{"formula": "α′-CoFe", "case": "4.5 GPa", "xc": "LDA", "remark": "without LO-TO splitting", "highest Γ-point phonon frequency [cm^-1]": 244}